Task: estimate the HSE06 hybrid DFT result for KPtO6I [P312].
Answer: theoretical band gap 3.88 eV

Q: What does DFT (PBEsol) give for Hg$_{4}$CdSe$_{5}$ [No. 119]?
A: The lattice constant a is 4.338 Å, the lattice constant c is 30.50 Å, the density is 7.577 g/cm³ and the mean distance to the nearest neighbour is 2.649 Å.

Task: estimate the CHGNet 0.3.0 (machine-learned potential) result for GaV [No. 63] (+1.5% biaxial strain in the (001) plane, other dimensions held).
Answer: energy relative to the unstrained cell 5.060 meV/atom and mean in-plane stress, positive in tension 3.693 GPa

Task: estimate the PET-OMat-S (machine-learned potential) result for MoNbZr$_{2}$N$_{4}$ [No. 25].
Answer: energy of formation -1.19 eV/atom